First-principles data

HSE06+D3(BJ) gives C$_{6}$H$_{5}$FN$_{2}$ (P$\bar{1}$, #2) (at 4.5 GPa) a theoretical band gap of 4.2 eV.
GLLB-SC predicts that C$_{12}$H$_{12}$N$_{2}$Te$_{2}$ (P$\bar{1}$, #2) has a theoretical smallest direct gap of 2.574 eV.
DFT-PBEsol gives V2C (P-3m1) an energy of formation of -0.5 eV per atom. Measurements on V2C (phase not stated) find a formation enthalpy of -147.28 kJ/mol (298 K).
DFT-PBEsol gives UCr2 (Fd-3m) an energy of formation of 0.2 eV per atom.
DFT-PBEsol predicts that ordered In$_{0.4}$Al$_{0.6}$P (R3m, #160) (-1.5% biaxial strain in the (10-10) plane) has a mean electron mass of 0.36 electron masses.
DFT-r2SCAN gives VCu$_{3}$ (P4/mmm, #123) a density of states within about 0.2 eV of the Fermi level of 0.718 states/eV per atom and a mean Fermi velocity of 3.830 10⁵ m/s.
HISS predicts that NaTiHfTe$_{4}$ (Cm, #8) (on the lattice of NaCrHfTe4) has a net moment of 0.1 μB per atom.
DFT-r2SCAN gives GaAl4P4As (R3m) (+3.6% shear strain between [0001] and [11-20]) an onset of strong absorption (10 per μm) of 3.451 eV, a reflectance at 589 nm of 26.66 %, a refractive index at 589 nm of 3.135, an extinction coefficient at 589 nm of 0.001, a refractive index at 193 nm of 1.629 and an extinction coefficient at 193 nm of 3.001.
AM05 predicts that PbB$_{2}$Te$_{4}$ (I422, #97) has a theoretical band gap of 0.7 eV.
WC gives AuPd$_{2}$CuSn$_{2}$ (P3m1, #156) a density of states within about 0.2 eV of the Fermi level of 0.336 states/eV per atom.
EAM (force field) predicts that Fe$_{5}$Pt$_{2}$ (C2/m, #12) has a volume of 12 Å³ per atom.
DFT-PBEsol predicts that Cr$_{2}$HfTaC$_{2}$N$_{2}$ (C2/m, #12) has a volume of 10 Å³ per atom.
HSE06+BSE gives Cs$_{2}$KGaF$_{6}$ (Fm$\bar{3}$m, #225) (+1% uniaxial strain along [001]) a binding energy of the lowest direct exciton of 1.811 eV, an energy of the lowest bright exciton of 7.119 eV and a refractive index at 589 nm with excitons of 1.550.
DFT-r2SCAN gives La$_{2}$Ni$_{2}$Au$_{3}$ (C2/m, #12) a theoretical band gap of 0.0 eV.
DFT-r2SCAN gives Co3Au3Sn2 (P-4m2) (remark: doubtful) a volume of 17 Å³ per atom.
r²SCAN+rVV10 predicts that hexagonal SrNiO3 (P63/mmc) has a theoretical smallest direct gap of 1.833 eV.